DFT results

ZnAl₆SnN₈ [Pm] was studied in DFT (PBE), where its volume equals 11.4 Å³ per atom.
Within DFT (r2SCAN), WMo₂Si₆ [C222] is found to have a longest distance from Si to its first shell of neighbours of 2.678 Å.
Ba₂N [R-3m] was studied in rev-vdW-DF2, where its density of states within about 0.2 eV of the Fermi level equals 0.616 states/eV per atom and its mean Fermi velocity equals 2.809 10⁵ m/s.
Al₂BiSe₄ [P4/nnc] was studied in DFT (LDA), where its mean electron effective mass equals 0.41 electron masses.